DFT results

## Zr<sub>2</sub>HfN<sub>4</sub> (No. 122)
derived from our DFT code (r²SCAN) and from the RPA on formation and cohesion (on r²SCAN's orbitals) results
discrepancy in energy of formation between the random-phase approximation and the exchange-correlation functional: 0.109 eV/atom

## Ga<sub>4</sub>PdRu<sub>3</sub> (No. 47)
derived from VASP (r²SCAN) and from the RPA on formation and cohesion (on r²SCAN's orbitals) results
discrepancy in energy of formation between the random-phase approximation and the exchange-correlation functional: 0.026 eV/atom

## Mg2Cu3Zn (P63/mmc)
derived from VASP (r²SCAN) and from the RPA on formation and cohesion (on r²SCAN's orbitals) results
discrepancy in energy of formation between the random-phase approximation and the exchange-correlation functional: 0.02 eV/atom

## α-Al2O3 (R-3c)
derived from our DFT code (r²SCAN) and from the RPA on formation and cohesion (on r²SCAN's orbitals) results
discrepancy in energy of formation between the random-phase approximation and the exchange-correlation functional: 0.102 eV/atom